First-principles data

Q: What does PBEsol+D3 give for Zn₂CdHgTe₃Se in Cm, No. 8 (remark: doubtful: it includes the strain energy of another functional's geometry)?
A: The mixing energy relative to Zn₂CdHgSe₄ and Zn₂CdHgTe₄ in the I4̄2m structure is 8.169 meV/atom.